| Compound | Symmetry | Functional | Result |
|---|---|---|---|
| LiBaBiS3 | P21/m | r2SCAN+rVV10 | distance between the nearest lithium and sulfur atoms 2.41 angstrom; distance between the nearest bismuth and sulfur atoms 2.77 angstrom; distance between the nearest barium and sulfur atoms 3.17 angstrom |
| tetragonal Zn<sub>4</sub>Sr<sub>5</sub>Ba | P4/mmm | r²SCAN | unscreened plasma frequency 3.48 eV; RMS Fermi velocity 4.62 ×10⁵ m/s; ρλ 20.6 ×10⁻¹⁶ Ω m²; ω<sub>p</sub>,min 2.17 eV; maximum plasma frequency 3.97 eV; resistivity–mean free path product along the best axis 16.0 ×10⁻¹⁶ Ω m² |
| Co3RhTe8 | C2/m | r2SCAN+rVV10 | elastic stiffness C44 38.1 GPa; elastic stiffness C55 17.8 GPa; elastic stiffness C66 18.7 GPa; elastic stiffness C15 0.4 GPa; elastic stiffness C25 9.5 GPa; elastic stiffness C35 -8.5 GPa |
| monoclinic SnPt<sub>5</sub> | C2/m | r²SCAN | zz component of the Sn electric-field-gradient tensor in its principal axis system -3.79 ×10²¹ V/m²; electric field gradient asymmetry η at the tin nucleus 0.68 |
| tetragonal Al<sub>8</sub>Cr<sub>4</sub>Tb | I4/mmm | r²SCAN | average QTAIM atomic volume of Tb 17.7 Å³; average QTAIM atomic volume of Cr 16.7 Å³; average QTAIM atomic volume of Al 15.8 Å³ |
| SrSb2 | Pnma | r2SCAN+rVV10 | V/N 32 A^3/atom |
| tetragonal CoZnK<sub>2</sub>F<sub>6</sub> | P4/mmm | r2SCAN+U | distance between the nearest zinc and fluorine atoms 2.02 angstrom; distance between the nearest cobalt and fluorine atoms 2.03 angstrom; distance between the nearest potassium and fluorine atoms 2.86 angstrom |
| hexagonal InY<sub>2</sub>RbSe<sub>4</sub> | P-6m2 | r2SCAN+rVV10 | computed band-gap energy 1.6 eV |
| Mn6Co5Ga | Cmmm | r²SCAN | resistivity × MFP, worst axis 23.8 ×10⁻¹⁶ Ω m²; spin polarization of the current 77 % |
| trigonal Ga<sub>6</sub>InCa<sub>2</sub> | P-3m1 | r²SCAN | B<sub>0</sub> 57 GPa |
| orthorhombic Ba<sub>3</sub>NaO<sub>2</sub> | Cmcm | r2SCAN+rVV10 | V/N 42 A^3/atom |
| LaNi3Zn2 | P6/mmm | r²SCAN | zz component of the La electric-field-gradient tensor in its principal axis system 9.85 ×10²¹ V/m²; electric field gradient asymmetry η at the lanthanum nucleus 0.00; absolute value of the nuclear quadrupole coupling constant of lanthanum 49.1 MHz; La NQR frequency ν<sub>NQR</sub> (highest line) 10.5 MHz; zz component of the Ni electric-field-gradient tensor in its principal axis system -2.68 ×10²¹ V/m²; electric field gradient asymmetry η at the nickel nucleus 0.55 |